Computed values

Compound  Symmetry  System  Method  Remark  Result
HfO2  Pca21, no. 29  C_O, charge -1, spin 1/2, on the O site with 4 Hf at a mean 2.18 Å, about C1 symmetry, nucleus: O with 4 Hf at 2.14 to 2.25 Å, 2.52 Å from the atom with the most spin  hybrid DFT (HSE06)  the electron may be partly the host's own  ¹⁷O Fermi contact term -29.5 MHz; anisotropic part b of the ¹⁷O hyperfine interaction (A∥ = a_iso + 2b) -9.70 MHz; e²qQ/h for ¹⁷O 1.05 MHz; electric field gradient asymmetry parameter 0.73; Voronoi spin population of the atom 0.063 electrons; net s-electron spin within the atom's projector augmented-wave sphere 0.004 electrons
c-Si  -  Hf_i, charge 0, spin 1, about C3v symmetry, nucleus: Hf with 10 Si at 2.47 to 2.82 Å, part of the defect and with the most spin  DD-PBE0 on HSE06 geometries  hardly checked against measurements for such a metal; the ground state is unsure; sensitive to the k-mesh; rough, as it's sensitive to the k-mesh; the orbital term is left out, and may be large; the isotropic part lacks core polarization  ¹⁷⁷Hf isotropic hyperfine parameter a_iso 0.27 MHz; ¹⁷⁷Hf anisotropic hyperfine parameter b (A∥ = a + 2b) -1.89 MHz
freestanding (010)-oriented ZrO2 thin film 6 cation layers thick, cut from the ferroelectric orthorhombic Pca2_1 phase  -  polar axis ∥ c, uncapped, with in-plane lattice relaxation, areas quoted as cut  r2SCAN+rVV10  not checked against measurements  avg. bond length (cation layer no. 1 from the surface, top/bottom avg.) 2.087 Å; avg. bond length (cation layer no. 2 from the surface, top/bottom avg.) 2.148 Å; avg. bond length (cation layer no. 3 from the surface, top/bottom avg.) 2.155 Å
gas-phase oxidative addition Ru(cymene) + SiH2Cl2 → Ru(SiH2Cl)(cymene)Cl  -  cymene: p-cymene  PBE0-D3(BJ)//ωB97X-D3(BJ) (ωB97X-V for some structures)  the same calculation in ωB97M-V missed its lab check on transition metals' reaction enthalpies  ΔH_rxn at 298 K -224.6 kJ mol⁻¹
unimolecular gas-phase decomposition of HfCl(OH)3 to HfCl(OH)2 + OH  -  -  ωB97M-V//ωB97X-D3(BJ)  not checked against measurements  bond dissociation energy D_0 5.71 eV
YNi2B2  C2/c  r2SCAN structure, axes b < c < a  LAK + Boltzmann transport with a constant relaxation time  the same calculation in r2SCAN missed its lab check on Hall coefficients for a constant mean free path; so anisotropic that a polycrystal's value can lie far from the mean  295 K ordinary Hall coeff. (low field, avg. over directions, − for electrons, + for holes) 1.19 ×10⁻¹⁰ m³/C
bare TiN(100) surface  -  O atom (bonded to Mo, and to Ti of the surface; one of 2 alike) of intact adsorbed MoO2Cl2, 0.86 nm⁻² coverage  r2SCAN on r2SCAN+rVV10 geometries  -  ground-state Bader charge of O -1.02 e; Bader charge of O with the core hole (hole charge included) -0.71 e; change in adsorbate Bader electron population from the ground state to the core-hole state (overestimates electron transfer) 0.84
O-site N in free-standing SnO single layer  -  -  hybrid DFT (HSE06)  -  stable charge state at midgap Fermi level -1 e; most positive thermodynamically stable charge 1 e; lower end of the range of stable charges -1 e
amorphous SiO2 with 4.1 OH per nm²  -  reaction O-H* + HfCp(OMe)3 → O-Hf(OMe)3* + CpH (HfCp(OMe)3 = (cyclopentadienyl)trimethoxohafnium), 1.45 nm² cell, gas at 10 Pa  transition-state theory on rev-vdW-DF2//r2SCAN+rVV10  this method missed its lab check on sticking probabilities; one patch of a glass that a learned potential made; the adsorbed and transition states count from slightly different forms of the surface; the reference surface relaxed to a lower form; the slab has a lower form; with estimated vibrations  decadic logarithm of the rate coefficient in s⁻¹ for reaction out of the adsorbed state at 250 °C 1.3
lone copper adatom at a B step on Cu(111) whose edge has silver in every second site  -  -  transition-state theory on RPBE with r2SCAN+rVV10's prefactor  the same calculation in r2SCAN+rVV10 missed its lab check on barriers; the adatom is metastable, as it's lower once it enters or rearranges the surface; the added element's arrangement is assumed; the prefactor is assumed, and may be tenfold off  exchange-mediated step-descent rate per path, 25 °C 1.6e+10 s⁻¹; exchange-mediated step-descent rate per path, 100 °C 4.3e+10 s⁻¹
[Al(H2O)6]³⁺ + C6H5O⁻ ⇌ [Al(C6H5O)(H2O)5]²⁺ + H2O in water  -  ligand, in any protonation state: phenolate  PBE0-D3(BJ)/SMD//B3LYP-D4 with no outer waters  the same calculation in ωB97M-V/SMD missed its lab check; the method's mean absolute error on like measurements is 8.8 log units  log10 of the complex formation constant at 25 °C 16.3
Ta  Im-3m  Mg on Ta's site next to a vacancy of Ta, in the lowest form on its migration path  RPBE  a rival form or path lies close; the same calculation in PBEsol missed its lab check  lowest eigenvalue of the elastic dipole tensor (positive for lattice expansion) -8.3 eV; P2, elastic dipole tensor eigenvalue with P1 ≤ P2 ≤ P3 (positive for expansion) -6.5 eV; largest eigenvalue of the defect force-dipole tensor (positive when the defect expands the lattice) -6.5 eV
low-density amorphous structure of InGaZnO4 at 5.24 grams per cubic centimetre  -  O atom (bonded to 1 In, 1 Ga and 2 Zn at 1.92 to 2.11 Å), quenched sample no. 4, free of defects  r2SCAN with semicore states  such values missed their lab check; a learned potential made the glass  ¹⁷O quadrupole coupling constant (C_Q) 1.51 MHz
hydroxylated MgO(111), with 13.1 bridging OH per nm²  -  etch step *Mg + *OH + HCl(g) → *Mg-Cl + H2O(g) (HCl turning OH into H2O), 0.91 nm² cell  r2SCAN+rVV10  -  HOMO level of the slab before the etch step (E_vac = 0) -3.82 eV; energy of the lowest unoccupied state of the initial slab, referenced to vacuum -0.59 eV; E_HOMO − E_vac of the slab (after the step, any gaseous product desorbed) -4.76 eV; bottom of the slab's unoccupied states relative to vacuum at the end of the step, with any evolved gas removed -1.48 eV
reaction Ti(N(CH3)2)4* + H* → Ti(N(CH3)2)3* + HN(CH3)2* on Si-terminated C54-TiSi2(111)  -  -  harmonic transition-state theory on r2SCAN+rVV10//rev-vdW-DF2  the same calculation in rev-vdW-DF2 missed its lab check on barriers; a lower path, on which other bonds change too, may exist; the barrier may be far too high, as the path may not begin at the reactant's lowest pose; only an estimate, as no saddle converged  log10 of the forward rate constant in s⁻¹ at 200 °C, per site at unit coverages 1.1; log10 of the forward rate constant in s⁻¹ at 300 °C, per site at unit coverages 3.5; log10 of the forward rate constant in s⁻¹ at 400 °C, per site at unit coverages 5.3; log₁₀(k_−1/s⁻¹), reverse step, per site with θ = 1 for each reacting adsorbate, T = 300 °C 2.2
CoAl(001)/BaTiO3(001)/CoAl(001) capacitor (P4mm film, Co-terminated electrodes) under short-circuit boundary conditions  -  17 cation planes thick, ending in TiO2, CsCl-type CoAl strained to fit the film, abrupt single-domain model, at the interface that the polarization points away from  r2SCAN+rVV10  not checked against measurements  d(outermost film cations–first electrode plane) 1.96 Å; interface-plane rumpling on the electrode side 0.00 Å; QTAIM charge per unit area on the closer half of the electrode 1.53 e/nm²; average atoms-in-molecules (AIM) charge q(O) of the film's outermost oxygen -1.21 e; furthest extent of the film's oxygen beyond its last cation layer towards the electrode 0.09 Å